At the DFT (LDA) level, Rb2RuCl4Br2 in I4/mmm, #139 shows a density of states within about 0.4 eV of the Fermi level of 0.498 states/eV per atom, a spin polarisation near the Fermi level of -56.14 % and a largest spin moment on one atom of 1.355 μB.

At the hybrid DFT (HSE06) level, a neutral vacant N site (Va_{N}) (site 3 of 3) in Zr4NbN5 in R-3m, #166 (30 atoms per supercell) shows a density of states within about 0.4 eV of the Fermi level of 0.288 states/eV per atom.

At the DFT (r2SCAN) level, a neutral vacant Sc site (Va_{Sc}) in Sc2NbB6 in P6/mmm, #191 (27 atoms per supercell) shows a density of states within about 0.4 eV of the Fermi level of 0.194 states/eV per atom.

At the hybrid DFT (HSE06) level, a substitutional Ga impurity at the Al site (Ga_{Al}) in D0c Pt3Al (1 out of 8) shows a density of states within about 0.4 eV of the Fermi level of 0.395 states/eV per atom.

According to DFT (r2SCAN), a neutral P vacancy in CaPt3P in I4mm (25-atom cell) has a density of states within about 0.4 eV of the Fermi level of 0.348 states/eV per atom.

At the DFT (PBEsol) level, a substitutional N impurity at the C site (N_{C}) (site 4 of 7) in Hf4Zr3C7 in Cm, #8 (1 out of 21) shows a density of states within about 0.4 eV of the Fermi level of 0.154 states/eV per atom.

At the WC level, a neutral Cu antisite on the Po site (Cu_{Po}) in Ba2CuPoO6 in Fm-3m, #225 (40 atoms per supercell) shows a density of states within about 0.4 eV of the Fermi level of 0.526 states/eV per atom.

According to DFT (PBEsol), a neutral vanadium antisite on the Zn site (6-fold site) in ZnV2O4 in R3m, #160 (28 atoms per supercell) (remark: doubtful: the cell isn't fully relaxed) has a density of states within about 0.4 eV of the Fermi level of 0.605 states/eV per atom, a spin polarisation near the Fermi level of 71.11 %, a net spin moment of the cell of 18.69 μB and a largest spin moment on one atom of 1.697 μB.